Computed values

| compound | system | functional | remark | ¹⁷O quadrupole coupling constant (C_Q) [MHz] |
|---|---|---|---|---|
| amorphous InGaZnO<sub>4</sub> quenched at 3 K/ps | O atom (bonded to 1 Ga and 2 Zn at 1.82 to 1.94 Å), pristine structure from quench run 7 | LAK on r2SCAN geometries | such values missed their lab check; a learned potential made the glass | 5.04 |